Computed values

Formula, Space group, System, Functional, Remark, Result, experimental value
monoclinic AlGa3Sb4, #8, -, HSE06@PBE, -, calculated direct band gap 0.647 eV, -
CrMn2Ir, Fm-3m, -, MS-PBEl, doubtful, net spin moment 1.3 μ_B/atom, -
Li9NSe3, Pm-3m, -, WC, -, electron effective mass 0.34 mₑ, -
orthorhombic InGaPAs, #25, -, hybrid DFT (HSE06), -, cell volume per atom 24 Å^3/atom, -
tetragonal GaNiMg, #107, -, PBEsol+DMFT, -, largest long-lived d-shell local moment in the paramagnetic state 0.036 μB; instantaneous d-shell moment (maximum over sites) 0.915 μB; quasiparticle mass renormalization 1.139, -
rhombohedral ScRbSSe, #160, -, hybrid DFT (HSE06), -, "density 3.868 g/cm^3; average nearest-neighbor distance ⟨dNN⟩ 2.826 Å; unit-cell edge length a 3.933 Å; lattice constant c 23.21 Å; ⟨dNN⟩ (Rb site, 6-fold coordination) 3.334 Å", -
rhombohedral CuYF6, #166, -, PBEsol+DMFT, -, largest long-lived d-shell local moment in the paramagnetic state 1.782 μB; instantaneous d-shell moment (maximum over sites) 1.833 μB, -
AlN, F-43m, at 9 GPa, vdW-DF-cx, -, calculated bandgap energy 3.3 eV, "AlN (zinc blende, F-43m) at ambient pressure: band gap 5.34 eV (indirect)"
Rb2KNb3O9, P3m1, at 12 GPa, hybrid DFT (HSE06), -, onset energy of strong light absorption (abs. coeff. 10/μm) 4.396 eV; optical reflectivity at a wavelength of 589 nm 14.14 %; n(589 nm) 2.205; imaginary part of the refractive index at 589 nm 0.000; n(193 nm) 2.342; imaginary part of the refractive index at 193 nm 1.142, -
monoclinic Ca2SiSe4, #11, using the Ca2SiS4 cell parameters, hybrid DFT (HSE06), -, calculated direct band gap 2.829 eV, -
cubic ScBa3O, #221, -, WC, without LO-TO splitting, highest phonon wavenumber at q = 0 (without LO–TO splitting) 172 cm^-1, -
monoclinic Pb3SSe2, #12, ordered Immm structure, MS0, doubtful: it includes the strain energy of another functional's geometry, total-energy difference E − E(ordered C2/c) 0.163 meV/atom, -
PuAl3, Pm-3m, -, OFR2, -, net spin moment 0.0 μ_B/atom, -
monoclinic Ag2KCs3Sb2, #6, -, TPSS, -, formation energy -0.4 eV atom⁻¹, -
orthorhombic InAl2B2BiSb4, #44, -, DFT (r2SCAN), -, cell volume per atom 26 Å^3/atom, -
A15 Nb3Sn, Pm-3n, +1.6% uniaxial strain along [001], DFT (r2SCAN), -, calculated bandgap energy 0.0 eV, "unstrained Nb3Sn (A15, Pm-3n): band gap 0 eV (a metal, no gap)"